PBE+D3(BJ)+SOC run on Al₅In (space group C2/m, monoclinic), under uniaxial strain of +4.5% in the [001] direction finished: density of states within about 0.2 eV of the Fermi level = 0.414 states/eV per atom